Relaxed structures from a DFT study of N on Si's site at the threading edge (a-type) dislocation in SiC (P63mc)

They can include metastable forms and reference structures, such as a clean host or a free molecule. Learned potentials proposed many of the starting structures, and made any amorphous part.

The defect in the perfect supercell (C240NSi239, net moment 1 μB), relaxed in r2SCAN:
480
Lattice="15.3883 -15.992 0 15.3883 15.992 0 0 0 10.0766" pbc="T T T"
Si 7.696 -7.999 0.002
Si 6.155 -5.338 0.006
Si 9.23 -5.33 0.002
Si 24.623 -5.33 0.002
Si 4.617 -2.68 0.015
Si 7.687 -2.666 0.005
Si 10.765 -2.664 0.001
Si 23.088 -2.664 0.001
Si 26.166 -2.666 0.005
Si 6.14 -0.002 0.007
Si 9.22 -0.001 0.002
Si 12.303 -0.001 0
Si 15.385 -0.001 0
Si 18.468 -0.001 0
Si 21.551 -0.001 0
Si 24.633 -0.001 0.002
Si 27.713 -0.002 0.007
Si 7.683 2.665 0
Si 10.763 2.663 0.001
Si 13.845 2.662 0.001
Si 16.927 2.662 0.001
Si 20.009 2.662 0.001
Si 23.09 2.663 0.001
Si 26.171 2.665 0
Si 9.227 5.329 -0.001
Si 12.306 5.326 0.002
Si 15.386 5.324 0.002
Si 18.467 5.324 0.002
Si 21.547 5.326 0.001
Si 24.626 5.329 -0.001
Si 10.769 7.993 0.002
Si 13.847 7.988 0.004
Si 16.927 7.986 0.005
Si 20.007 7.988 0.004
Si 15.387 10.648 0.008
Si 18.467 10.648 0.008
Si 12.31 10.654 0.006
Si 13.849 13.311 0.015
Si 16.927 13.301 0.018
C 16.927 -13.355 1.813
C 13.857 -13.326 1.883
C 12.314 -10.66 1.883
C 15.386 -10.659 1.865
C 18.467 -10.659 1.865
C 7.695 -7.997 1.891
C 10.772 -7.994 1.887
C 13.849 -7.992 1.88
C 16.927 -7.991 1.876
C 20.005 -7.992 1.88
C 6.153 -5.333 1.895
C 9.23 -5.33 1.891
C 12.308 -5.327 1.887
C 15.387 -5.326 1.883
C 18.467 -5.326 1.883
C 21.546 -5.327 1.887
C 24.624 -5.33 1.891
C 4.611 -2.667 1.905
C 7.686 -2.665 1.895
C 10.765 -2.664 1.89
C 13.845 -2.663 1.888
C 16.927 -2.663 1.887
C 20.008 -2.663 1.888
C 23.088 -2.664 1.89
C 26.167 -2.665 1.895
C 0.019 -0.003 1.865
C 3.058 -0.003 1.865
C 6.137 -0.002 1.899
C 9.22 0 1.892
C 12.303 0 1.89
C 15.385 0 1.889
C 18.468 0 1.889
C 21.551 0 1.89
C 24.634 0 1.892
C 27.716 -0.002 1.899
C 4.608 2.666 1.883
C 7.685 2.665 1.888
C 10.764 2.664 1.89
C 13.845 2.663 1.89
C 16.927 2.663 1.89
C 20.008 2.663 1.89
C 23.089 2.664 1.89
C 26.169 2.665 1.888
C 6.151 5.332 1.882
C 9.229 5.33 1.888
C 12.307 5.327 1.89
C 15.387 5.326 1.891
C 18.467 5.326 1.891
C 21.547 5.327 1.89
C 24.625 5.33 1.888
C 7.693 7.998 1.887
C 10.771 7.995 1.891
C 13.848 7.99 1.893
C 16.927 7.989 1.893
C 20.006 7.99 1.893
C 12.312 10.659 1.895
C 15.388 10.652 1.896
C 18.466 10.652 1.896
C 13.855 13.325 1.905
C 16.927 13.313 1.902
Si 15.399 -14.22 2.499
Si 16.927 -11.556 2.47
Si 13.854 -11.548 2.51
Si 9.235 -8.885 2.519
Si 12.312 -8.882 2.514
Si 15.389 -8.882 2.506
Si 18.464 -8.882 2.506
Si 21.541 -8.882 2.514
Si 7.693 -6.22 2.523
Si 10.77 -6.217 2.519
Si 13.848 -6.215 2.514
Si 16.927 -6.215 2.512
Si 20.005 -6.215 2.514
Si 23.083 -6.217 2.519
Si 6.151 -3.555 2.529
Si 9.227 -3.552 2.523
Si 12.306 -3.551 2.519
Si 15.386 -3.55 2.517
Si 18.467 -3.55 2.517
Si 21.547 -3.551 2.519
Si 24.627 -3.552 2.523
Si 1.538 -0.896 2.517
Si 4.593 -0.884 2.531
Si 7.68 -0.888 2.527
Si 10.762 -0.887 2.522
Si 13.844 -0.887 2.52
Si 16.927 -0.887 2.519
Si 20.009 -0.887 2.52
Si 23.092 -0.887 2.522
Si 26.174 -0.888 2.527
Si 29.261 -0.884 2.531
Si 3.066 1.772 2.499
Si 6.145 1.779 2.52
Si 9.224 1.777 2.521
Si 12.304 1.776 2.521
Si 15.386 1.776 2.52
Si 18.468 1.776 2.52
Si 21.549 1.776 2.521
Si 24.63 1.777 2.521
Si 27.709 1.779 2.52
Si 4.611 4.444 2.51
Si 7.688 4.443 2.517
Si 10.766 4.441 2.52
Si 13.846 4.439 2.521
Si 16.927 4.439 2.522
Si 20.008 4.439 2.522
Si 23.087 4.441 2.52
Si 26.166 4.443 2.517
Si 9.23 7.107 2.519
Si 12.308 7.104 2.522
Si 15.387 7.102 2.523
Si 18.467 7.102 2.523
Si 21.546 7.104 2.522
Si 10.772 9.772 2.523
Si 13.848 9.766 2.526
Si 16.927 9.764 2.527
Si 20.005 9.766 2.526
Si 12.315 12.437 2.53
Si 15.389 12.427 2.531
Si 18.465 12.427 2.531
C 15.403 -14.212 4.403
C 13.854 -11.546 4.404
C 16.927 -11.534 4.362
C 9.234 -8.884 4.414
C 12.311 -8.881 4.409
C 15.387 -8.873 4.399
C 18.466 -8.873 4.399
C 21.542 -8.881 4.409
C 7.691 -6.218 4.418
C 10.768 -6.216 4.414
C 13.847 -6.211 4.409
C 16.927 -6.21 4.407
C 20.007 -6.211 4.409
C 23.085 -6.216 4.414
C 6.144 -3.551 4.423
C 9.223 -3.55 4.418
C 24.63 -3.55 4.418
C 12.304 -3.548 4.414
C 15.386 -3.547 4.412
C 18.468 -3.547 4.412
C 21.549 -3.548 4.414
C 1.538 -0.901 4.412
C 7.671 -0.884 4.423
C 10.758 -0.885 4.417
C 13.843 -0.885 4.415
C 16.927 -0.885 4.414
C 20.011 -0.885 4.415
C 23.095 -0.885 4.417
C 26.182 -0.885 4.423
C 3.062 1.78 4.403
C 6.143 1.779 4.414
C 9.222 1.778 4.415
C 12.304 1.777 4.415
C 15.386 1.777 4.415
C 18.468 1.777 4.415
C 21.55 1.777 4.415
C 24.631 1.778 4.416
C 27.711 1.779 4.414
C 4.611 4.446 4.404
C 7.689 4.443 4.412
C 10.767 4.441 4.415
C 13.846 4.44 4.416
C 16.927 4.44 4.417
C 20.007 4.44 4.416
C 23.087 4.441 4.415
C 26.165 4.443 4.412
C 9.231 7.108 4.414
C 12.308 7.104 4.417
C 15.387 7.102 4.418
C 18.467 7.102 4.418
C 21.545 7.104 4.417
C 10.775 9.774 4.418
C 13.849 9.767 4.42
C 16.927 9.764 4.421
C 20.004 9.767 4.42
C 12.321 12.441 4.423
C 15.391 12.428 4.423
C 18.463 12.428 4.423
C 4.574 -0.874 4.451
C 29.28 -0.874 4.451
Si 13.863 -13.324 5.03
Si 16.927 -13.3 5.026
Si 12.316 -10.659 5.032
Si 15.393 -10.651 5.018
Si 18.461 -10.651 5.018
Si 7.694 -7.997 5.04
Si 10.772 -7.994 5.036
Si 13.849 -7.988 5.03
Si 16.927 -7.988 5.026
Si 20.004 -7.988 5.03
Si 23.081 -7.994 5.036
Si 6.151 -5.331 5.043
Si 9.229 -5.328 5.04
Si 12.307 -5.326 5.036
Si 15.387 -5.324 5.033
Si 18.467 -5.324 5.033
Si 21.546 -5.326 5.036
Si 24.625 -5.328 5.04
Si 4.602 -2.664 5.049
Si 7.683 -2.662 5.045
Si 10.763 -2.662 5.04
Si 13.845 -2.662 5.037
Si 16.927 -2.661 5.036
Si 20.009 -2.662 5.037
Si 23.09 -2.662 5.04
Si 26.171 -2.662 5.045
Si 6.126 0.007 5.048
Si 9.215 0.002 5.041
Si 12.301 0.001 5.039
Si 15.385 0.001 5.038
Si 18.468 0.001 5.038
Si 21.552 0.001 5.039
Si 24.638 0.002 5.041
Si 27.727 0.007 5.048
Si 4.602 2.668 5.03
Si 7.683 2.666 5.037
Si 10.763 2.664 5.039
Si 13.845 2.663 5.039
Si 16.927 2.663 5.039
Si 20.009 2.663 5.039
Si 23.09 2.664 5.039
Si 26.171 2.666 5.037
Si 6.149 5.333 5.033
Si 9.228 5.33 5.037
Si 12.306 5.327 5.04
Si 15.386 5.326 5.041
Si 18.467 5.326 5.041
Si 21.547 5.327 5.04
Si 24.625 5.33 5.037
Si 10.771 7.995 5.04
Si 13.848 7.99 5.042
Si 16.927 7.988 5.043
Si 20.006 7.99 5.042
Si 12.314 10.661 5.043
Si 15.388 10.651 5.046
Si 18.465 10.651 5.046
Si 13.863 13.328 5.049
Si 16.927 13.313 5.046
Si 0.06 0.025 5.08
Si 3.017 0.025 5.08
C 16.927 -13.131 6.848
C 13.867 -13.322 6.918
C 12.314 -10.659 6.921
C 15.379 -10.627 6.907
C 18.474 -10.627 6.907
C 7.694 -7.998 6.928
C 10.771 -7.993 6.925
C 13.844 -7.98 6.918
C 16.927 -7.981 6.915
C 20.009 -7.98 6.918
C 6.15 -5.332 6.932
C 9.227 -5.327 6.929
C 12.305 -5.323 6.925
C 15.386 -5.322 6.922
C 18.468 -5.322 6.922
C 21.549 -5.323 6.925
C 24.627 -5.328 6.929
C 4.6 -2.666 6.936
C 7.677 -2.66 6.934
C 10.761 -2.66 6.929
C 13.844 -2.66 6.926
C 16.927 -2.66 6.925
C 20.01 -2.66 6.926
C 23.093 -2.661 6.929
C 26.176 -2.66 6.934
C 6.084 0.004 6.936
C 9.203 0.002 6.931
C 12.297 0.001 6.928
C 15.384 0.001 6.927
C 18.47 0.001 6.927
C 21.556 0.001 6.928
C 24.651 0.002 6.931
C 27.769 0.004 6.936
C 4.598 2.67 6.918
C 7.679 2.665 6.927
C 10.761 2.664 6.928
C 13.844 2.663 6.928
C 16.927 2.663 6.928
C 20.009 2.663 6.928
C 23.092 2.664 6.928
C 26.175 2.665 6.927
C 6.151 5.333 6.921
C 9.228 5.329 6.926
C 12.306 5.326 6.928
C 15.386 5.325 6.93
C 18.467 5.325 6.93
C 21.547 5.326 6.928
C 24.626 5.329 6.926
C 7.695 7.999 6.925
C 10.771 7.994 6.928
C 13.847 7.988 6.931
C 16.927 7.987 6.932
C 20.007 7.988 6.931
C 15.387 10.646 6.934
C 18.467 10.646 6.934
C 12.315 10.66 6.932
C 13.865 13.326 6.936
C 16.927 13.289 6.934
C 0.194 0.01 7.033
C 2.883 0.01 7.033
Si 15.393 -12.411 7.53
Si 18.461 -12.411 7.53
Si 13.847 -9.756 7.545
Si 16.927 -9.759 7.539
Si 20.006 -9.756 7.545
Si 15.387 -7.098 7.549
Si 18.467 -7.098 7.549
Si 12.325 -12.437 7.553
Si 10.775 -9.772 7.555
Si 9.232 -7.106 7.558
Si 12.307 -7.099 7.554
Si 21.546 -7.099 7.554
Si 4.61 -4.449 7.567
Si 7.687 -4.44 7.562
Si 10.766 -4.438 7.558
Si 13.846 -4.437 7.555
Si 16.927 -4.437 7.554
Si 20.008 -4.437 7.555
Si 23.088 -4.438 7.558
Si 26.166 -4.44 7.563
Si 3.05 -1.808 7.582
Si 6.132 -1.775 7.566
Si 9.219 -1.775 7.562
Si 12.302 -1.775 7.558
Si 15.385 -1.775 7.557
Si 18.468 -1.775 7.557
Si 21.551 -1.775 7.558
Si 24.635 -1.775 7.562
Si 27.721 -1.775 7.567
Si 4.528 0.91 7.58
Si 7.654 0.89 7.562
Si 10.753 0.888 7.56
Si 13.841 0.887 7.559
Si 16.927 0.887 7.558
Si 20.012 0.887 7.559
Si 23.1 0.888 7.56
Si 26.199 0.89 7.562
Si 29.325 0.91 7.58
Si 12.303 3.55 7.559
Si 15.386 3.549 7.56
Si 18.468 3.549 7.56
Si 21.55 3.55 7.559
Si 6.14 3.555 7.553
Si 9.222 3.551 7.558
Si 24.632 3.551 7.558
Si 7.69 6.22 7.555
Si 10.768 6.216 7.559
Si 13.846 6.212 7.561
Si 16.927 6.21 7.561
Si 20.008 6.212 7.561
Si 23.086 6.216 7.559
Si 9.234 8.886 7.558
Si 12.31 8.881 7.562
Si 15.386 8.871 7.564
Si 18.467 8.871 7.564
Si 21.543 8.881 7.562
Si 13.855 11.543 7.567
Si 16.927 11.523 7.567
Si 15.416 14.184 7.582
N 1.539 0.559 7.665
C 1.538 0.785 9.245
C 12.319 -12.439 9.448
C 15.385 -12.435 9.423
C 18.469 -12.435 9.423
C 10.774 -9.772 9.45
C 13.85 -9.768 9.44
C 16.927 -9.768 9.435
C 20.004 -9.768 9.44
C 12.309 -7.104 9.448
C 15.387 -7.103 9.444
C 18.466 -7.103 9.444
C 21.545 -7.104 9.448
C 13.847 -4.439 9.45
C 16.927 -4.439 9.448
C 20.007 -4.439 9.45
C 6.146 3.553 9.448
C 7.691 6.22 9.45
C 9.232 -7.107 9.453
C 4.616 -4.453 9.462
C 7.69 -4.443 9.457
C 10.767 -4.44 9.453
C 23.086 -4.44 9.453
C 26.164 -4.443 9.457
C 3.077 -1.815 9.466
C 6.145 -1.78 9.461
C 9.224 -1.777 9.456
C 12.304 -1.776 9.453
C 15.386 -1.776 9.452
C 18.468 -1.776 9.452
C 21.549 -1.776 9.453
C 24.63 -1.777 9.456
C 27.709 -1.78 9.461
C 4.601 0.887 9.462
C 7.677 0.886 9.457
C 10.76 0.886 9.454
C 13.844 0.886 9.453
C 16.927 0.886 9.453
C 20.01 0.886 9.454
C 23.093 0.886 9.454
C 26.176 0.886 9.457
C 29.253 0.887 9.462
C 12.304 3.55 9.454
C 15.386 3.548 9.454
C 18.468 3.548 9.454
C 21.549 3.55 9.454
C 9.224 3.551 9.453
C 24.629 3.551 9.453
C 10.768 6.216 9.454
C 13.847 6.212 9.455
C 16.927 6.211 9.456
C 20.007 6.212 9.455
C 23.085 6.216 9.454
C 9.233 8.885 9.453
C 12.31 8.879 9.457
C 15.387 8.873 9.458
C 18.466 8.873 9.458
C 21.544 8.879 9.457
C 13.849 11.539 9.462
C 16.927 11.531 9.461
C 15.388 14.177 9.466
Si 16.927 -13.358 9.956
Si 3.073 -0.035 10.044
Si 15.392 15.957 10.045
Si 13.86 -13.323 10.072
Si 12.316 -10.659 10.07
Si 15.39 -10.659 10.055
Si 18.464 -10.66 10.055
Si 10.773 -7.995 10.074
Si 13.849 -7.993 10.068
Si 16.927 -7.992 10.064
Si 20.004 -7.993 10.068
Si 12.308 -5.328 10.074
Si 15.387 -5.327 10.071
Si 18.466 -5.327 10.071
Si 21.545 -5.328 10.074
Si 13.846 -2.664 10.075
Si 16.927 -2.664 10.074
Si 20.008 -2.664 10.075
Si 4.605 2.668 10.072
Si 6.149 5.333 10.07
Si 7.692 7.997 10.074

The defect in the perfect supercell (C240NSi239, charge -1), relaxed in r2SCAN:
480
Lattice="15.3883 -15.992 0 15.3883 15.992 0 0 0 10.0766" pbc="T T T"
Si 13.916 -13.403 0.007
Si 16.861 -13.403 0.008
Si 15.388 -10.674 -0.001
Si 4.606 -2.66 0
Si 26.171 -2.66 -0.001
Si 2.979 -0.02 0.007
Si 27.798 -0.02 0.007
Si 4.591 2.65 0.002
Si 26.186 2.65 0.002
Si 15.389 10.692 0.002
Si 13.882 13.422 0.007
Si 16.895 13.422 0.008
C 13.861 -13.34 1.89
C 16.916 -13.34 1.89
C 12.315 -10.67 1.885
C 15.388 -10.666 1.886
C 18.462 -10.67 1.885
C 7.694 -7.997 1.886
C 10.773 -8.001 1.886
C 13.85 -8 1.886
C 16.927 -8 1.886
C 20.004 -8.001 1.886
C 6.153 -5.329 1.886
C 9.232 -5.332 1.886
C 12.31 -5.333 1.886
C 15.389 -5.333 1.886
C 18.467 -5.333 1.886
C 21.545 -5.332 1.886
C 24.624 -5.329 1.886
C 4.613 -2.663 1.886
C 7.691 -2.665 1.886
C 10.77 -2.666 1.886
C 13.849 -2.666 1.886
C 16.928 -2.666 1.886
C 20.007 -2.666 1.886
C 23.086 -2.665 1.886
C 26.164 -2.663 1.886
C 3.061 -0.003 1.89
C 6.146 0 1.885
C 9.228 0 1.886
C 12.309 0 1.886
C 15.389 0 1.886
C 18.468 0 1.886
C 21.549 0 1.886
C 24.631 0 1.885
C 27.716 -0.003 1.889
C 4.609 2.661 1.889
C 7.69 2.665 1.887
C 10.77 2.666 1.886
C 13.849 2.666 1.886
C 16.928 2.666 1.886
C 20.007 2.666 1.886
C 23.087 2.665 1.887
C 26.168 2.661 1.889
C 6.153 5.328 1.887
C 9.233 5.332 1.886
C 12.311 5.333 1.887
C 15.389 5.333 1.886
C 18.466 5.333 1.886
C 21.544 5.332 1.886
C 24.624 5.328 1.887
C 7.695 7.995 1.886
C 10.774 8 1.886
C 13.851 8.001 1.887
C 16.926 8.001 1.887
C 20.003 8 1.886
C 12.316 10.67 1.885
C 15.389 10.671 1.889
C 18.461 10.67 1.885
C 13.855 13.343 1.89
C 16.922 13.343 1.89
C 0 0 2.173
Si 15.388 -14.255 2.547
Si 13.854 -11.568 2.514
Si 16.923 -11.568 2.514
Si 9.234 -8.888 2.517
Si 12.313 -8.894 2.516
Si 15.389 -8.894 2.517
Si 18.464 -8.894 2.516
Si 21.543 -8.888 2.517
Si 7.691 -6.219 2.517
Si 10.771 -6.223 2.517
Si 13.849 -6.224 2.517
Si 16.928 -6.224 2.517
Si 20.006 -6.223 2.517
Si 23.086 -6.219 2.517
Si 6.148 -3.55 2.517
Si 9.229 -3.554 2.517
Si 12.309 -3.556 2.517
Si 15.389 -3.556 2.517
Si 18.468 -3.556 2.517
Si 21.548 -3.554 2.517
Si 24.629 -3.55 2.517
Si 1.505 -0.869 2.547
Si 4.599 -0.883 2.514
Si 7.684 -0.887 2.516
Si 10.767 -0.888 2.517
Si 13.848 -0.889 2.517
Si 16.929 -0.889 2.517
Si 20.01 -0.888 2.517
Si 23.093 -0.887 2.516
Si 26.178 -0.883 2.514
Si 29.272 -0.869 2.546
Si 3.061 1.767 2.518
Si 6.146 1.776 2.517
Si 9.228 1.778 2.517
Si 12.309 1.778 2.517
Si 15.389 1.778 2.517
Si 18.468 1.778 2.517
Si 21.549 1.778 2.517
Si 24.631 1.776 2.517
Si 27.716 1.767 2.518
Si 4.611 4.434 2.517
Si 7.692 4.441 2.517
Si 10.771 4.444 2.517
Si 13.85 4.445 2.517
Si 16.927 4.445 2.517
Si 20.006 4.444 2.517
Si 23.085 4.441 2.517
Si 26.166 4.434 2.517
Si 9.235 7.11 2.517
Si 12.313 7.113 2.517
Si 15.389 7.113 2.517
Si 18.464 7.113 2.517
Si 21.542 7.11 2.517
Si 10.779 9.78 2.516
Si 13.853 9.783 2.517
Si 16.924 9.783 2.517
Si 19.998 9.78 2.516
Si 12.324 12.451 2.514
Si 15.389 12.458 2.518
Si 18.453 12.451 2.514
C 15.389 -14.169 4.438
C 13.847 -11.544 4.408
C 16.93 -11.544 4.408
C 9.232 -8.886 4.412
C 12.31 -8.886 4.412
C 15.388 -8.885 4.412
C 18.467 -8.886 4.412
C 21.545 -8.886 4.412
C 7.693 -6.22 4.412
C 10.771 -6.221 4.412
C 13.849 -6.221 4.412
C 16.928 -6.221 4.412
C 20.006 -6.221 4.412
C 23.084 -6.22 4.412
C 6.155 -3.554 4.412
C 9.232 -3.554 4.412
C 12.31 -3.555 4.412
C 15.389 -3.555 4.412
C 18.467 -3.555 4.412
C 21.545 -3.554 4.412
C 24.622 -3.554 4.412
C 1.579 -0.911 4.438
C 4.623 -0.889 4.408
C 7.693 -0.887 4.412
C 10.77 -0.888 4.412
C 13.849 -0.888 4.412
C 16.928 -0.888 4.412
C 20.006 -0.888 4.412
C 23.084 -0.887 4.412
C 26.154 -0.889 4.408
C 29.198 -0.911 4.438
C 3.073 1.774 4.414
C 6.153 1.777 4.412
C 9.232 1.778 4.412
C 12.31 1.778 4.412
C 15.389 1.777 4.412
C 18.467 1.778 4.412
C 21.545 1.778 4.412
C 24.624 1.777 4.412
C 27.704 1.774 4.414
C 4.616 4.44 4.412
C 7.694 4.442 4.412
C 10.772 4.443 4.412
C 13.85 4.443 4.412
C 16.927 4.443 4.412
C 20.005 4.443 4.412
C 23.083 4.442 4.412
C 26.161 4.44 4.412
C 9.235 7.108 4.412
C 12.312 7.109 4.412
C 15.389 7.109 4.412
C 18.465 7.109 4.412
C 21.542 7.108 4.412
C 10.774 9.773 4.412
C 13.851 9.776 4.412
C 16.926 9.776 4.412
C 20.003 9.773 4.412
C 12.307 12.434 4.408
C 15.389 12.445 4.414
C 18.47 12.433 4.408
Si 0 0 4.938
Si 13.858 -13.321 5.041
Si 16.919 -13.321 5.041
Si 12.314 -10.666 5.036
Si 15.389 -10.668 5.033
Si 18.463 -10.666 5.036
Si 7.694 -7.997 5.035
Si 10.773 -7.999 5.036
Si 13.85 -8.001 5.035
Si 16.927 -8.001 5.035
Si 20.004 -8 5.036
Si 6.152 -5.329 5.035
Si 9.231 -5.332 5.035
Si 12.31 -5.333 5.035
Si 15.389 -5.334 5.035
Si 18.467 -5.333 5.035
Si 21.546 -5.332 5.035
Si 24.624 -5.329 5.035
Si 4.612 -2.663 5.033
Si 7.69 -2.665 5.035
Si 10.77 -2.666 5.035
Si 13.849 -2.667 5.035
Si 16.928 -2.667 5.035
Si 20.007 -2.666 5.035
Si 23.087 -2.665 5.035
Si 26.165 -2.663 5.033
Si 3.079 -0.01 5.041
Si 6.149 -0.001 5.036
Si 9.229 0 5.036
Si 12.309 0 5.035
Si 15.389 0 5.035
Si 18.468 0 5.035
Si 21.548 0 5.036
Si 24.628 -0.001 5.036
Si 27.698 -0.01 5.041
Si 4.607 2.66 5.035
Si 7.689 2.664 5.036
Si 10.77 2.666 5.036
Si 13.849 2.667 5.035
Si 16.928 2.667 5.035
Si 20.008 2.666 5.035
Si 23.088 2.664 5.036
Si 26.17 2.66 5.035
Si 6.152 5.327 5.036
Si 9.232 5.331 5.036
Si 12.311 5.334 5.036
Si 15.388 5.334 5.036
Si 18.466 5.333 5.036
Si 21.545 5.331 5.036
Si 24.625 5.327 5.036
Si 7.695 7.995 5.035
Si 10.773 7.999 5.036
Si 13.851 8.002 5.036
Si 16.926 8.002 5.036
Si 20.003 7.999 5.036
Si 12.313 10.667 5.036
Si 15.389 10.673 5.035
Si 18.464 10.667 5.036
Si 13.841 13.331 5.041
Si 16.936 13.331 5.041
C 0 0 6.831
C 13.848 -13.327 6.922
C 16.928 -13.327 6.922
C 12.313 -10.669 6.928
C 15.389 -10.666 6.924
C 18.464 -10.67 6.928
C 7.694 -7.997 6.925
C 10.773 -8 6.926
C 13.85 -8 6.925
C 16.927 -8 6.925
C 20.004 -8 6.926
C 6.153 -5.33 6.925
C 9.232 -5.332 6.925
C 12.31 -5.333 6.925
C 15.389 -5.333 6.925
C 18.467 -5.333 6.925
C 21.545 -5.332 6.925
C 24.624 -5.329 6.925
C 4.613 -2.663 6.924
C 7.691 -2.665 6.925
C 10.77 -2.666 6.925
C 13.849 -2.666 6.925
C 16.928 -2.666 6.925
C 20.007 -2.666 6.925
C 23.086 -2.665 6.925
C 26.164 -2.663 6.924
C 3.079 0.001 6.922
C 6.148 0.002 6.928
C 9.229 0.001 6.926
C 12.309 0.001 6.925
C 15.389 0 6.925
C 18.468 0.001 6.925
C 21.548 0.001 6.926
C 24.629 0.002 6.928
C 27.698 0.001 6.922
C 4.613 2.663 6.924
C 7.691 2.665 6.925
C 10.77 2.666 6.925
C 13.849 2.667 6.925
C 16.928 2.667 6.925
C 20.007 2.666 6.925
C 23.086 2.665 6.925
C 26.164 2.663 6.924
C 6.154 5.328 6.925
C 9.233 5.332 6.925
C 12.311 5.333 6.925
C 15.389 5.333 6.925
C 18.466 5.333 6.925
C 21.544 5.332 6.925
C 24.623 5.328 6.925
C 7.695 7.995 6.925
C 10.775 7.999 6.926
C 13.851 8 6.925
C 16.926 8 6.925
C 20.002 7.999 6.926
C 12.316 10.668 6.928
C 15.389 10.667 6.924
C 18.461 10.667 6.928
C 13.85 13.326 6.922
C 16.927 13.326 6.922
Si 1.509 0.871 7.508
Si 29.268 0.871 7.507
Si 15.389 14.25 7.508
Si 12.322 -12.456 7.559
Si 18.455 -12.456 7.559
Si 15.388 -12.449 7.553
Si 10.778 -9.782 7.556
Si 13.852 -9.781 7.555
Si 16.925 -9.781 7.555
Si 19.999 -9.782 7.556
Si 9.234 -7.111 7.556
Si 12.312 -7.112 7.555
Si 15.389 -7.113 7.555
Si 18.465 -7.112 7.555
Si 21.543 -7.111 7.556
Si 4.611 -4.437 7.556
Si 7.691 -4.442 7.555
Si 10.77 -4.444 7.555
Si 13.849 -4.445 7.555
Si 16.928 -4.445 7.555
Si 20.007 -4.444 7.555
Si 23.086 -4.442 7.555
Si 26.166 -4.437 7.555
Si 3.069 -1.772 7.553
Si 6.148 -1.775 7.556
Si 9.228 -1.777 7.555
Si 12.309 -1.777 7.555
Si 15.389 -1.778 7.555
Si 18.468 -1.777 7.555
Si 21.549 -1.777 7.555
Si 24.629 -1.775 7.555
Si 27.708 -1.772 7.553
Si 4.596 0.887 7.559
Si 7.684 0.888 7.556
Si 10.767 0.889 7.556
Si 13.848 0.889 7.555
Si 16.929 0.889 7.555
Si 20.01 0.889 7.556
Si 23.093 0.888 7.556
Si 26.181 0.887 7.559
Si 6.147 3.549 7.556
Si 24.631 3.549 7.556
Si 9.229 3.554 7.556
Si 12.309 3.556 7.556
Si 15.389 3.557 7.556
Si 18.468 3.556 7.556
Si 21.548 3.554 7.556
Si 7.691 6.217 7.556
Si 10.772 6.223 7.556
Si 13.85 6.225 7.556
Si 16.927 6.225 7.556
Si 20.005 6.223 7.556
Si 23.086 6.217 7.556
Si 9.235 8.887 7.555
Si 12.315 8.894 7.556
Si 15.389 8.896 7.556
Si 18.462 8.894 7.556
Si 21.543 8.886 7.556
Si 13.859 11.568 7.559
Si 16.918 11.568 7.559
C 15.388 -12.44 9.447
C 13.853 -9.781 9.45
C 16.924 -9.781 9.45
C 26.164 -4.436 9.45
C 3.077 -1.776 9.447
C 24.629 -1.777 9.45
C 27.7 -1.776 9.447
C 1.315 0.759 9.405
C 29.462 0.759 9.405
C 15.389 14.473 9.405
C 12.35 -12.492 9.453
C 18.427 -12.492 9.453
C 10.785 -9.792 9.451
C 19.992 -9.792 9.451
C 9.236 -7.114 9.451
C 12.312 -7.112 9.45
C 15.388 -7.112 9.45
C 18.465 -7.112 9.45
C 21.54 -7.114 9.451
C 4.613 -4.437 9.45
C 7.692 -4.443 9.45
C 10.771 -4.444 9.45
C 13.849 -4.444 9.45
C 16.928 -4.444 9.45
C 20.006 -4.444 9.45
C 23.085 -4.443 9.45
C 6.148 -1.777 9.45
C 9.229 -1.777 9.45
C 12.309 -1.777 9.45
C 15.389 -1.777 9.45
C 18.468 -1.777 9.45
C 21.548 -1.777 9.45
C 4.551 0.881 9.453
C 7.671 0.887 9.451
C 10.764 0.889 9.451
C 13.848 0.889 9.45
C 16.93 0.889 9.45
C 20.014 0.889 9.451
C 23.106 0.887 9.451
C 26.226 0.881 9.453
C 6.14 3.545 9.452
C 24.637 3.545 9.451
C 9.227 3.554 9.451
C 12.309 3.556 9.451
C 15.389 3.557 9.451
C 18.468 3.556 9.451
C 21.55 3.554 9.451
C 7.689 6.216 9.451
C 10.773 6.226 9.451
C 13.85 6.227 9.451
C 16.927 6.227 9.451
C 20.004 6.226 9.451
C 23.088 6.216 9.451
C 9.234 8.886 9.45
C 12.32 8.906 9.451
C 15.389 8.903 9.452
C 18.457 8.906 9.451
C 21.543 8.886 9.45
C 13.876 11.61 9.453
C 16.901 11.61 9.453
N 0 0 9.672
Si 12.331 -10.694 10.075
Si 18.446 -10.695 10.075
Si 7.694 -7.998 10.074
Si 10.777 -8.009 10.074
Si 13.85 -8.005 10.074
Si 16.927 -8.005 10.074
Si 20 -8.009 10.074
Si 6.149 -5.327 10.074
Si 9.232 -5.334 10.074
Si 12.31 -5.335 10.074
Si 15.388 -5.335 10.074
Si 18.467 -5.335 10.074
Si 21.546 -5.334 10.074
Si 24.628 -5.327 10.074
Si 7.687 -2.663 10.074
Si 10.768 -2.666 10.074
Si 13.848 -2.667 10.074
Si 16.929 -2.667 10.074
Si 20.009 -2.666 10.074
Si 23.09 -2.663 10.074
Si 6.117 -0.001 10.075
Si 9.218 0.001 10.074
Si 12.305 0.001 10.074
Si 15.389 0.001 10.074
Si 18.472 0.001 10.074
Si 21.559 0.001 10.074
Si 24.66 -0.001 10.075
Si 7.682 2.664 10.075
Si 10.767 2.667 10.074
Si 13.848 2.668 10.074
Si 16.929 2.668 10.074
Si 20.01 2.667 10.074
Si 23.095 2.664 10.074
Si 6.147 5.322 10.075
Si 9.231 5.333 10.074
Si 12.311 5.336 10.074
Si 15.389 5.337 10.074
Si 18.466 5.336 10.074
Si 21.546 5.333 10.074
Si 24.63 5.322 10.075
Si 7.694 7.994 10.074
Si 10.778 8.008 10.074
Si 13.853 8.01 10.075
Si 16.924 8.01 10.075
Si 19.999 8.008 10.074
Si 12.329 10.695 10.075
Si 18.448 10.695 10.075
